Computed values

We ran PET-MAD-S 1.6 (machine-learned potential) on YRh2AlGa (Fmm2, No. 42) and found that its highest zone-center phonon frequency of the computed cell is 364.3 1/cm and its enthalpy of mixing ΔH_mix from the I4/mmm end members YRh2Ga2 and YRh2Al2 is -5.871 meV atom⁻¹.